Task: estimate the HSE06 result for a Hf atom (bonded to 6 O at 1.92 to 2.62 Å; 2.4 Å from the defect's centre; 1.3 Å into the orthorhombic Hf0.5Zr0.5O2 from the interface) at an O vacancy (charge -2; 3.0 Å into the orthorhombic Hf0.5Zr0.5O2 from the interface) in a stack of o-Hf0.5Zr0.5O2(100)/a-SiO2 heterostructure (remark: one small model of the interface; the alloy is an ordered stand-in).
Answer: IAO atomic charge of hafnium in the electronic ground state 1.35 e